Formula  System  Theory  Remark  Minimum eigenvalue of ΔP_ij = P_ij(saddle) − ⟨P_ij(ground state)⟩, averaged over orientations, P being the elastic dipole tensor (positive for expansion) [eV]  Middle principal value of the elastic dipole difference between the transition state and the orientational average of the ground state, positive for expansion [eV]  Largest eigenvalue of ΔP_ij = P_ij(saddle) − ⟨P_ij(ground state)⟩ averaged over orientations (positive for lattice expansion) [eV]
alpha-quartz germanium dioxide  Ag(i) diffusion, path: the lowest for long-range travel along one line, charge +1  HSE06  not checked against measurements  -2.5  0.6  4.4